Calculated properties

compound	symmetry	functional	cesium 5p occupation number per atom	DOS-weighted average of E − E_VBM over occupied Cs 5p states [eV]	yttrium 4d occupation number per atom	tellurium 5s occupation number per atom	DOS-weighted average of E − E_VBM over occupied Te 5s states [eV]	tellurium 5p occupation number per atom
ordered Cs0.5Li0.5YTe2	Cmcm, No. 63	r²SCAN+rVV10	6.0	-7.98	1.8	1.7	-10.25	4.8